wurtzite MgS [P6_3mc]
functional: PBE
shear modulus (Hill average): 19.45 GPa
Young's modulus (Hill average): 52.20 GPa
elastic constant C11: 83.86 GPa
elastic constant C12: 45.80 GPa
elastic constant C13: 39.36 GPa

MgZn5Te6 [Pmm2]
functional: PBEsol
remark: without LO-TO splitting
top optical phonon: 269 cm⁻¹

Y2TiSiO7 [Cm]
functional: PBEsol
volume: 13.7 Å³ per atom

CaSnNCl [R3m]
functional: PBE+D3(BJ)
energy of formation: -1.13 eV per atom